{"formula": "Ti at the Σ3 (112)[1-10] symmetric tilt grain boundary in fcc Cu", "case": "substituting for Cu on the boundary plane, one solute atom per 0.63 nm²", "xc": "r2SCAN", "remark": "this method missed its lab check", "segregation energy from a substitutional site in bulk Cu (negative if bound) [eV]": -0.01}